Within r2SCAN+rVV10, the reaction O-H* + Ru(dmbd)(CO)3 → O-Ru(CO)3(dmbd·H)* (Ru(dmbd)(CO)3 = tricarbonyl(2,3-dimethylbutadiene)ruthenium) at a full inhibitor layer of acetic acid (bound by AcOH + OH* → C2H3O2* + H2O; 0.7 per nm²) on methylated amorphous SiO<sub>2</sub> as a model for SiOCH, with 2.8 Si–CH<sub>3</sub> nm⁻² and 1.4 OH nm⁻² (1.45 nm² supercell) (remark: not checked against measurements; an unconfirmed saddle; one patch of a glass that a learned potential made; the slab may have a lower form) is found to have a transition-state energy referenced to the reactants at infinite separation of 1.82 eV, an E<sub>a</sub> from the adsorbed state of 2.42 eV and a change in transition-state energy on inhibition, inhibited minus uninhibited, most favourable site on each surface of 1.29 eV.